Simulation summary

compound & space group & case & theory & remark & result \\
\hline
bare (110) face of RuAl & - & Cl atom (in Cl2Si; bonded to Si; one of 2 alike) of reacted Si2Cl6 (split into Cl3Si2 (on Ru) and 3 × Cl (on Al and Ru)), adsorbate coverage of 1.00 per nm² & r2SCAN on r2SCAN+rVV10 geometries & other products may be lower & ground-state QTAIM charge of Cl -0.75 e; final-state partial charge on Cl from Bader analysis, including the charge of the core hole -0.06 e; ΔN$_{Bader}$ of the adsorbate (core-hole state minus ground state, overestimates charge transfer) 0.86 \\
bare (0001) surface of α-Al$_2$O$_3$ & - & Cl atom (in Cl4Mo; bonded to Mo; one of 2 alike) of the adsorbed product of the step MoCl5 → MoCl4* + Cl*, adsorbate coverage of 0.73 per nm² & r2SCAN on r2SCAN+rVV10 geometries & the product may have lower forms & ground-state QTAIM charge of Cl -0.44 e; final-state partial charge on Cl from Bader analysis, including the charge of the core hole 0.09 e; ΔN$_{Bader}$ of the adsorbate (core-hole state minus ground state, overestimates charge transfer) 0.30; initial-state ΔBE(Cl 2p3/2) range across like atoms (max − min) 0.24 eV \\
titanium silicide (TiSi$_2$) & Fddd, no. 70 & interstitial Cl (Cl$_\text{i}$) diffusion, at rest Cl takes a site of Si and pushes that atom out, with a the shortest axis and c the longest, at the highest saddle for diffusion within the (010) plane, Cl next to 6 Si and 2 Ti, host Si displaced off the lattice sites & DFT (r2SCAN) & - & partial charge on chlorine from Bader analysis -1.05 e; V$_{Bader}$(Cl) 15.9 Å³ \\
amorphous InGaZnO$_4$ with 6.9 OH groups/nm² & - & Cl atom (bonded to Ga of the surface) of reacted SiHCl3 (split into Cl2HSi (on O) and Cl (on Ga)), adsorbate coverage of 0.86 per nm² & r2SCAN on r2SCAN+rVV10 geometries & one small patch, and a learned potential made the glass; the surface is metastable, as it has a lower form; other products may be lower & ground-state QTAIM charge of Cl -0.63 e; final-state partial charge on Cl from Bader analysis, including the charge of the core hole 0.10 e; ΔN$_{Bader}$ of the adsorbate (core-hole state minus ground state, overestimates charge transfer) 0.24 \\